Q: What does r²SCAN give for Cu substitution for Ni at the (111) TB in MnP-type NiSi (substituted for the most compressed Ni atom, one solute atom per 1.14 nm² of grain boundary) (remark: not checked against measurements)?
A: The E_seg relative to a substitutional site in bulk NiSi (negative if bound) is -0.03 eV.